DFT results

At the BEEF-vdW level, a nanosheet of orthorhombic InSbTe3 [Pnma] (4L) shows an electron affinity of 4.61 eV.
At the PBEsol+U level, the (001) surface of CaMnF6 [Fm-3m] (12.1 Å film) shows an electron affinity of 5.88 eV.
At the r²SCAN+SOC level, orthorhombic ordered Cd0.5Zn0.5O(010) surface [Cmc2_1] (19.0 Å thick film) shows an electron affinity of 5.20 eV.
According to GGA-PBEsol, hexagonal KPbP(11-20) surface [P6_3mc] (8.3 Å thick film) has an electron affinity of 2.59 eV.
According to DFT-LDA, a nanosheet of rhombohedral CoI3 [R-3] (3L) has an electron affinity of 4.92 eV.
According to GGA-PBEsol, trigonal Li2BaCaP2(11-20) surface [P-3m1] (8.8 Å thick film) has an electron affinity of 2.10 eV.
At the GGA-PBEsol level, tetragonal K2HgGeSe4(100) surface [I-42m] (7.9 Å thick film) shows an electron affinity of 3.69 eV.
At the GGA-PBEsol level, trigonal NaAg2TlSe2(11-20) surface [P-3m1] (6.7 Å thick film) shows an electron affinity of 4.11 eV.
At the HLE17 level, orthorhombic Be2CdSe3(010) surface [Fdd2] (11.6 Å thick film) shows an electron affinity of 3.96 eV.
According to HSE, a nanosheet of triclinic NiTa2F12 [P-1] (1L) has an electron affinity of 3.94 eV.
According to HSE, orthorhombic ScAsSe(001) surface [Pnma] (13.6 Å thick film) has an electron affinity of 4.36 eV.
According to WC, a nanosheet of monoclinic HfZrS3Se [C2/m] (2L) has an electron affinity of 5.31 eV.
According to GGA-PBEsol, beta-lanthanum disulphide(100) surface (12.1 Å thick film) has an electron affinity of 3.85 eV.
According to GGA-PBEsol, monoclinic Sc2Ag2SnS6(010) surface [C2/m] (11.2 Å thick film) has an electron affinity of 4.51 eV.
According to SCAN+rVV10, the (010) surface of Rb2H2Te [C2/c] (11.8 Å film) has an electron affinity of 0.95 eV.
According to GGA-PBEsol, orthorhombic CsAuTe(001) surface [Pmma] (7.3 Å thick film) has an electron affinity of 2.24 eV.
At the WC level, a sheet of Mo5Se8Te2 shows an electron affinity of 3.95 eV.
At the vdW-DF-cx level, trigonal Ga5AlN3As3(10-10) surface [P31m] (5.3 Å thick film) shows an electron affinity of 4.30 eV.
At the HSE level, orthorhombic BaMgSnAs2(100) surface [Cmc2_1] (4.5 Å thick film) shows an electron affinity of 1.88 eV.
According to r²SCAN+D3(BJ)-ATM, orthorhombic Cd2Hg3S3Se2(010) surface [Imm2] (6.3 Å thick film) has an electron affinity of 4.45 eV.
According to DFT-LDA, a nanosheet of monoclinic NbMoS3Se [Cm] (1L) has an electron affinity of 6.02 eV.
According to GGA-PBEsol, the (11-20) surface of delafossite CuAlO2 [R-3m] (8.5 Å film) has an electron affinity of 3.08 eV.
According to HSE, the (110) surface of Ba2AuP [Fm-3m] (11.0 Å film) has an electron affinity of 2.19 eV.
According to r²SCAN, the (110) surface of TlCu3S2 [C2/m] (10.9 Å film) has an electron affinity of 3.75 eV.
According to GGA-PBEsol, rhombohedral LaZnPS(11-20) surface [R-3m] (8.6 Å thick film) has an electron affinity of 2.91 eV.
According to r²SCAN, tetragonal ordered PbSe0.5Te0.5(100) surface [I4_1/amd] (6.3 Å thick film) has an electron affinity of 3.10 eV.
According to HSE06+D3, a nanosheet of trigonal TiP2O6F2 [P-3] (1L) has an electron affinity of 4.74 eV.
According to HSE, tetragonal ordered Zr0.5Ti0.5O2(110) surface [I4_1md] (4.7 Å thick film) has an electron affinity of 3.33 eV.
According to HSE, a nanosheet of monoclinic InTaOBr4 [C2] (4L) has an electron affinity of 4.99 eV.
At the HISS level, a nanosheet of Si2Te shows an electron affinity of 4.16 eV.
At the GGA-PBEsol level, monoclinic SrCF(010) surface [C2/m] (6.1 Å thick film) shows an electron affinity of 1.03 eV.
According to HSE, hexagonal K2AgAuTe2(11-20) surface [P-6m2] (9.4 Å thick film) has an electron affinity of 2.46 eV.